Calculated properties

When ordered CsI0.5Br0.5 [P4/mmm] is calculated with revPBE (remark: doubtful), the direction-averaged hole mass mh (harmonic mean) is 1.363 m_e.
We ran GGA-PBE on HfTa2NbN4 [P-6m2] and found that its density of states within about 0.2 eV of the Fermi energy is 0.191 states/eV per atom.
When ordered Ga0.2Sc0.8N [R-3m] is calculated with GGA-PBEsol, the direction-averaged hole mass mh (harmonic mean) is 0.636 m_e.
We ran GGA-PBE on the Cu-Ga-Bi compound Cu6GaBi [P-6m2] (biaxially strained by -1% in the (0001) plane) and found that its V/N is 14.5 Å3/atom.